First-principles data

With r²SCAN0, we obtain for ordered In$_{0.4}$Ga$_{0.6}$As in R3m a theoretical band gap of 1.45 eV. As measured, In0.4Ga0.6As (alloy, F-43m) has a band gap of 0.9 eV (polycrystal, direct, n-type, extrapolated to 0 K, optical absorption).
Calculations on Li2TaNbO6 in R3 (-0.5% biaxial strain in the (0001) plane) with PBEsol yield a unit-cell edge length a of 5.175 Å, a c-axis length of 14.21 Å, a volumetric mass density of 5.801 g cm⁻³, a mean NN distance of 1.943 Å, a shortest Nb nearest-neighbour distance of 1.891 Å and a distance from niobium to the furthest atom in its first coordination sphere of 2.107 Å.
With PET-OMat-S (machine-learned potential), we obtain for AlFeCo2 in P4/mmm a lowest zone-center optical phonon frequency (negative if imaginary) of 157.1 cm^-1.
Calculations on ZnIn$_2$GeO$_6$ in I4/m with HSE06@PBE (remark: doubtful: the gap is so narrow that the bands may be crossed or inverted) yield a theoretical E$_g$^dir of 0.231 eV.